Formula	Case	Method	Remark	Result
amorphous Ta2O5 with 4.7 OH per nm²	reaction O-H* + O-Hf(C5H5)(NMe2)2* → (O)2Hf(C5H5)(NMe2)* + HNMe2 (later ligand exchange; following O-H* + HfCp(NMe2)3 → O-Hf(C5H5)(NMe2)2* + HNMe2; the grafted Hf is bonded to one O of the surface), 1.27 nm² cell	r2SCAN+rVV10	one patch of a glass that a learned potential made; the starting surface has a lower form	Hirshfeld (stockholder) charge of the reacting H atom in the transition structure 0.06 e; Hirshfeld (stockholder) charge of the reacting Hf atom in the transition structure 0.88 e; Hirshfeld (stockholder) charge of the reacting N atom in the transition structure -0.18 e; highest occupied level of the slab relative to the vacuum level after the reaction and removal of any gaseous product -5.54 eV; E_LUMO of the reacted slab vs. vacuum (any gas-phase product removed) -2.55 eV
hydroxylated α-Al2O3(0001), with 5.1 terminal OH and 5.1 bridging OH per nm²	reaction O-H* + Si2Cl6 → O-Si(SiCl3)Cl2* + HCl (first ligand exchange; SiCl3 = trichlorosilyl), 1.37 nm² cell	r2SCAN+rVV10	-	Hirshfeld (stockholder) charge of the reacting H atom in the transition structure 0.12 e; Hirshfeld (stockholder) charge of the reacting Si atom in the transition structure 0.31 e; Hirshfeld (stockholder) charge of the reacting Cl atom in the transition structure -0.21 e; highest occupied level of the slab relative to the vacuum level after the reaction and removal of any gaseous product -7.77 eV; E_LUMO of the reacted slab vs. vacuum (any gas-phase product removed) -2.08 eV